DFT results

When C₈H₇BrO₂ (P1̄) (pressure: 2 GPa) is calculated with LDA, the electron band mass is 5.25 m_0.
We ran PBEsol+D3(BJ) on C₂₆H₂₆I₂N₂S₃ (P1̄) and found that its electron band mass is 1.74 m_0.
When C18H16N4O2 (P-1) (at 4 GPa) is calculated with r2SCAN+D3(BJ) (remark: doubtful), the electron band mass is 4.16 m_0.
We ran PBEsol+D3(BJ) on AsOF (P2₁) (+1% (010) biaxial strain) and found that its electron band mass is 1.14 m_0.